α-cristobalite SiO2(101) surface with a single-silanol density of 4.9 nm⁻², reaction O-Hf(NEt2)3* + H2S → O-Hf(NEt2)2(SH)* + HNEt2 (co-reactant's ligand exchange; following O-H* + Hf(NEt2)4 → O-Hf(NEt2)3* + HNEt2; the grafted Hf is bonded to one O and one OH of the surface), slab model with a 1.63 nm² lateral cell
functional: transition-state theory on HSE06-D3(BJ)//r2SCAN+rVV10
remark: r2SCAN+rVV10 missed its lab check on barriers; a higher saddle may lie on the way; a lower path may exist
log10 of the rate constant of crossing the barrier in s⁻¹ (from the adsorbed state, 300 °C): 5.4
log10 of the rate constant of crossing the barrier in s⁻¹ (from the adsorbed state, 400 °C): 6.5

H-covered Si(001)-(2×1) with rebonded SB step edges, apart from the reacting sites, reaction Si2H5* + H* → SiH2* + SiH4(g) (elimination from an adsorbed fragment; the group's SiH3 leaves with the other site's H) at two neighbouring rebonded atoms at a step's foot (Si-Si2H5 and Si-H), slab model with a 4.73 nm² lateral cell
functional: transition-state theory on rev-vdW-DF2//r2SCAN+rVV10
remark: not checked against measurements
log10 of the rate constant of crossing the barrier in s⁻¹ (400 °C): -6.7
log10 of the rate constant of crossing the barrier in s⁻¹ (600 °C): -2.4
log10 of the rate constant of crossing the barrier in s⁻¹ (800 °C): 0.2
log10 of the rate constant of crossing the barrier in s⁻¹ (1000 °C): 2.0

otherwise H-covered Si(001)-2×1, reaction SiH2Cl* + H* → SiH2* + HCl(g) (elimination from an adsorbed fragment; the group's Cl leaves with the other site's H) at the two atoms of one dimer (Ge-SiH2Cl and Ge-H), 2.36 nm² cell
functional: transition-state theory on r2SCAN+rVV10
remark: not checked against measurements; a lower path may exist
log10 of the rate constant of crossing the barrier in s⁻¹ (from the start of the path, 400 °C): -7.8
log10 of the rate constant of crossing the barrier in s⁻¹ (from the start of the path, 600 °C): -2.9
log10 of the rate constant of crossing the barrier in s⁻¹ (from the start of the path, 800 °C): 0.2
log10 of the rate constant of crossing the barrier in s⁻¹ (from the start of the path, 1000 °C): 2.3